Co substituting for Ni at the coincidence interface of NiAl(110) with Si-terminated 3C-SiC(111), substituting for Ni 0.4 Å from the interface plane, one solute atom per 1.16 nm², matched at 10:14 surface cells, rotated by 10.9°, SiC strained by 1.4% and -0.6%
functional: r²SCAN
remark: not checked against measurements; an idealized interface, with no sites tried inside the SiC
segregation energy from a substitutional site in bulk NiAl (negative if bound): -0.20 eV

Si substituted at Al sites of the NiAl(110)/wurtzite AlN(000-1) coincidence interface, N-terminated on the AlN side, 1 solute per 0.93 nm², 8:11 surface unit cell match, twist angle 12.4°, AlN strain 3.7% and -2.7%
functional: r²SCAN
remark: not checked against measurements; an idealized interface, with no sites tried inside the AlN
segregation energy from a substitutional site in bulk NiAl (negative if bound) (most stable site): -0.37 eV

Ru in place of Al at the NiAl(110)/2L graphene coincidence interface, area per solute 1.04 nm², commensurate at 9:20 surface cells, twist angle of 30°, in-plane strains of 0.8% and -1.2% in the graphene
functional: RPBE+D4
remark: not checked against measurements; an idealized interface, with no sites tried inside the graphene
segregation energy from a substitutional site in bulk NiAl (negative if bound) (most stable site): 0.00 eV

Al-substituting P at the [001] symmetric tilt Σ5 (210) grain boundary in CsCl-type NiAl, on the most open Al site of the GB, 1 solute/0.73 nm²
functional: r²SCAN
remark: not checked against measurements
segregation energy from a substitutional site in bulk NiAl (negative if bound): -1.06 eV

Cu replacing Ni at the coincidence-site interface joining the (110) face of NiAl to the (110) face of body-centred cubic Ta, one impurity atom per 0.70 nm², near-coincidence match of 2:3 surface cells, in-plane rotation 0°, misfit accommodated by straining the tantalum 0.1% and 0.1%
functional: r²SCAN
remark: not checked against measurements; an idealized interface, with no sites tried inside the Ta
segregation energy from a substitutional site in bulk NiAl (negative if bound) (most stable site): -0.08 eV